Within HISS+SOC, Li₃Ba₂NbN₄ (0 0 1) (space group C2/c) (9.6-Å-thick slab) is found to have an electron affinity of 1.04 eV. Within DFT (r2SCAN), the (11-20) surface of InAl3PAs3 (space group P3m1) (10.1 Å film) is found to have an electron affinity of 3.78 eV. La₂SnSe₅ (1 0 0) (space group Pbam) (4.0-Å-thick slab) was studied in hybrid DFT (HSE06), where its electron affinity equals 4.93 eV. A (0 1 0) slab of ZrGeO₄ (zirconium orthogermanate) (space group P2₁/c) (7.0-Å-thick slab) was studied in r2SCAN+rVV10, where its electron affinity equals 4.42 eV. Within HISS, RaGaAs (11-20) (space group P3m1) (8.7-Å-thick slab) is found to have an electron affinity of 2.67 eV. Within vdW-DF-cx, Pb₄SnS₃Se₂ (0 1 0) (space group Cm) (6.3-Å-thick slab) is found to have an electron affinity of 3.83 eV. The (11-20) surface of RbHoS2 (space group R-3m) (4.0 Å film) was studied in DFT (r2SCAN) (remark: not the ground state), where its electron affinity equals 3.65 eV. Within DFT (r2SCAN), the (010) surface of Ba7Sb4O (space group C2/m) (8.5 Å film) is found to have an electron affinity of 2.23 eV.